Calculated properties

According to r2SCAN+rVV10, without spin-orbit coupling, averaged at 300 K, over all directions, Mg2GaPN4 (Pmn2_1) has an average hole effective mass of 1.82 mₑ.

At the r2SCAN+rVV10, without spin-orbit coupling, averaged at 300 K, over all directions level, BiSc3S6 (C2/c) shows an average hole effective mass of 0.84 mₑ.

At the r2SCAN, averaged at 300 K, over all directions level, α-sodium antimony disulfide shows an average hole effective mass of 0.40 mₑ.

According to r2SCAN+rVV10, without spin-orbit coupling, averaged at 300 K, over all directions, BaInAlSe4 (P4/nbm) has an average hole effective mass of 1.10 mₑ.